Simulation summary

HSE06@PBE run on Ge1 Sb2 Te4, isolated sheet (remark: doubtful) finished: EA = 3.9 eV
PET-OMat-S (machine-learned potential) run on Ag1 F6 Mn1 Rb2 in Fm-3m, -1.6% uniaxial strain along [111] finished: V/N = 17 A^3/atom